Simulation summary

Compound; Symmetry; Functional; Formation energy [eV per atom]
ThAsH; P4/nmm; GGA-PBE; -0.98
DyCrB4; Pbam; r²SCAN; -0.72
TaNb2GaC2; P6_3/mmc; r²SCAN; -0.67
LaBiS3; P2_1/m; r²SCAN; -1.48
TiRh3H; Pm-3m; r²SCAN; -0.57
NaCa2AgAs2; Pmc2_1; HSE; -0.90
KTlBi2S4; P2/m; r²SCAN+rVV10; -0.73
cubic TlCaF3; -; r²SCAN; -3.26